DFT results

RPBE on r²SCAN geometries predicts that gallium in an interstitial position (Gaᵢ) in hexagonal NbB₂ (P6/mmm) (remark: not checked against measurements; it pushes an atom of B off its site) has a solution energy (against bulk Ga) of 8.17 eV.

BEEF-vdW on rev-vdW-DF2 geometries predicts that an ordered monolayer of the alkene C20H40 (Si-H* + R-CH=CH2 → Si-CH2CH2R*, R = octadecyl) on H–Si(110) (one H on each surface Si) (remark: this kind of calculation missed its lab check) has a packing density with the lowest energy per molecule (out of 3.19 and 4.79) of 3.19 molecules/nm².

rev-vdW-DF2 predicts that AlI3 adsorbed on Al-terminated θ-CuAl2(001) precovered with 8.2 Cl per nm² (1.46 nm² cell) (remark: the surface itself rearranges; the layer rearranges into a higher form than its reference, and a lower one may exist) has a net Bader charge on the adsorbate of 0.12 e, a work function change on adsorption of 0.16 eV and a highest harmonic wavenumber of the adsorbate of 395 cm-1.

PW6B95-D3(BJ)//ωB97X-D3(BJ) gives the gas-phase protolysis Rh(OH)2F4 + H2O → Rh(OH)3F3 + HF (remark: the same calculation in ωB97M-V missed its lab check on transition metals' reaction enthalpies) a reaction enthalpy at 298 K of -13.9 kJ/mol.

PBEsol ΔSCF on r²SCAN+rVV10 geometries gives an O atom (in HO2; bonded to H and O; accepting an H bond from O, donating an H bond to O) of the adsorbed product of the step OH* + H2O2 → OOH* + H2O on hydroxylated rutile SnO2(110), with 4.7 terminal OH and 4.7 bridging OH per nm² (coverage 0.78 per nm²) (remark: its lab check passed, but had no case like this; the product may have lower forms) a core-level O 1s binding energy (from the vacuum level of the adsorbate-free surface, calibrated to one measured line) of 538.45 eV and a core-level O 1s binding-energy shift (relative to the substrate's own line) of 2.50 eV.

DFT-r2SCAN gives an O atom (bonded to 1 In and 3 Zn; 2.86 Å from the defect) at interstitial H (charge -1; as a hydroxyl; nearest metals Zn at 2.4 Å, Zn at 2.7 Å, Zn at 2.7 Å, In at 2.8 Å and In at 2.9 Å) in amorphous In-Zn oxide (In:Zn = 1:3) (remark: not checked against measurements; a learned potential made the glass; it may ionize in a larger cell; metals trap two of the electrons, and in HSE06 such forms are almost never as stable as charge +1; includes a lasting rearrangement of the glass; without the cell's charged background, about 0.2 eV higher per unit of positive charge; with the core hole its sign may differ) an initial-state O 1s binding-energy shift (relative to its element's mean in the defect-free film) of -0.10 eV and an initial-state O 1s binding-energy shift (relative to the same atom without the defect) of -0.38 eV.

DFT-r2SCAN gives an O atom (bonded to 1 In and 2 Ga at 1.83 to 2.17 Å) in amorphous In-Ga-O with In:Ga = 1:2 (defect-free, quenched sample 6) (remark: such values missed their lab check; a learned potential made the glass) a quadrupole coupling C_Q of ¹⁷O of -5.72 MHz and a field-gradient asymmetry η of 0.67.

r²SCAN ΔSCF gives a Ga atom (with a share of the trapped electrons; neighbours O at 1.93, 1.96 and 2.00 Å; nearest metal Ga at 2.62 Å; 1.3 Å from the defect) at an O vacancy (charge 0; the missing O was bonded to 1 In and 2 Ga; nearest metals Ga at 1.3 Å, Ga at 1.4 Å, In at 2.6 Å, Ga at 3.3 Å and In at 3.7 Å) in amorphous In-Ga oxide (In:Ga = 1:5) (remark: not checked against measurements; a learned potential made the glass) a core-level Ga 2p binding-energy shift (relative to its element's mean in the defect-free film) of -0.25 eV.

transition-state theory on RPBE predicts that a single Hf adatom at an A step (with a square microfacet) of Ni(111) (remark: the same calculation in r2SCAN+rVV10 missed its lab check on barriers; only a scale, as the barrier is under 3 kT) has a rate per path of hopping on the terrace (100 °C) of 1.1e+11 s⁻¹, a rate per path of hopping on the terrace (250 °C) of 2.4e+11 s⁻¹ and a rate per path of hopping on the terrace (400 °C) of 3.7e+11 s⁻¹.

HSE06 + a hydrogenic model with r²SCAN's band mass gives Al on Mg's site in MgZnO2 (Pmc21) (an ordered alloy) (remark: the host's gap may be too narrow; this method missed its lab check) a transition level above valence band (+1/0) of 3.78 eV and a transition level below conduction band (+1/0) of 0.08 eV.

harmonic transition-state theory on optB88-vdW//rev-vdW-DF2 predicts that the elementary step *CH₃NC → *CH₂NC + *H on the Si/Ti-terminated (131) facet of TiSi₂ (C54 structure, a < b < c) (remark: the same calculation in rev-vdW-DF2 missed its lab check on barriers) has a log10 of the forward rate constant in s⁻¹ (200 °C) of 4.1, a log10 of the forward rate constant in s⁻¹ (300 °C) of 5.5, a log10 of the forward rate constant in s⁻¹ (400 °C) of 6.5 and a log10 of the backward rate constant in s⁻¹ (300 °C, per site at unit coverages) of 9.1.

ωB97M-V//ωB97X-D3(BJ) gives the gas-phase dissociation Se(OH)(OtBu)⁻ → Se(OH)⁻ + OtBu (remark: not checked against measurements) a dissociation energy at 0 K of 1.45 eV.

r²SCAN with a full core hole gives an O atom (neighbours Ga at 1.84 Å (which has 4 O), Zn at 1.85 Å (3 O), Zn at 1.90 Å (3 O); 2.82 Å from the defect) at an O vacancy (charge 0; the missing O was bonded to 1 In and 3 Zn; nearest metals Zn at 1.8 Å, In at 1.9 Å, Zn at 2.3 Å and Zn at 2.7 Å) in low-density amorphous InGaZnO₄ (5.24 g/cm³) (remark: such values missed their lab check; a learned potential made the glass) a shift of the onset of the O K-edge absorption (relative to the same atom without the defect) of 0.19 eV and a shift of the centroid of the O K-edge absorption (relative to the same atom without the defect) of 0.05 eV.

rev-vdW-DF2//r²SCAN+rVV10 gives B₂H₆ on hydroxylated wurtzite ZnO(0001) (5.6 bridging OH/nm²) (coverage 0.92 per nm², intact) (remark: not checked against measurements; the slab has an unscreened polarization field; at best metastable, as a reacted form is lower in r2SCAN+rVV10) an adsorption energy (negative if bound) of -0.30 eV.

ωB97M-V//r²SCAN+rVV10 gives the reaction O-H* + TiCl4 → O-TiCl3* + HCl (first ligand exchange) on amorphous Al₂O₃ with an areal OH density of 7.2 groups/nm² (1.11 nm² cell) (remark: not checked against measurements; one patch of a glass that a learned potential made; other bonds change too) a reaction energy (from the separated reactants to the separated products) of -1.12 eV, a reaction energy (from the separated reactants to the adsorbed products, before desorption) of -1.30 eV and a desorption energy of the gaseous product of 0.19 eV.

r²SCAN with half a core hole predicts that an O atom (neighbours Zn at 2.02 Å (which has 4 O), In at 2.20 Å (6 O), In at 2.20 Å (5 O), In at 2.34 Å (6 O)) in amorphous In-Zn-O with In:Zn = 2:1 (defect-free, quenched sample 6, 1 eV broadening, energy scale calibrated to ZnO's measured peak) (remark: such values missed their lab check; a learned potential made the glass) has an onset of the O K-edge absorption (where the cross-section reaches 0.25 Mb) of 531.10 eV, a centroid of the O K-edge absorption (over 528 to 548 eV) of 538.19 eV, a peak energy of the O K-edge absorption (1st of 3 peaks) of 533.8 eV, a peak energy of the O K-edge absorption (2nd of 3 peaks) of 536.6 eV and a peak energy of the O K-edge absorption (3rd of 3 peaks) of 538.8 eV.